Calculated properties

DFT-PBEsol run on Pb2Sn2S3Se (Pm) finished: formation energy per atom = -0.50 eV atom⁻¹
r2SCAN+rVV10 run on CaAg2GeS4 (I222) (remark: doubtful: it includes the strain energy of another functional's geometry) finished: formation energy per atom = -0.86 eV atom⁻¹
DFT-PBEsol run on Pt3In2Te2 (R-3m) finished: formation energy per atom = -0.29 eV atom⁻¹
DFT-r2SCAN run on BaCu2In (Pmma) finished: formation energy per atom = -0.18 eV atom⁻¹
r2SCAN+SOC run on BaCuZn2 (R3m) finished: formation energy per atom = -0.19 eV atom⁻¹
DFT-r2SCAN run on Cs2Au2Zn2TeSe3 (Cm) finished: formation energy per atom = -0.84 eV atom⁻¹
r2SCAN+D3(BJ)-ATM run on Rb2TlNO4 (Imm2) finished: formation energy per atom = -0.89 eV atom⁻¹
DFT-PBEsol run on Lu2Sc2S3O4 (Amm2) finished: formation energy per atom = -2.86 eV atom⁻¹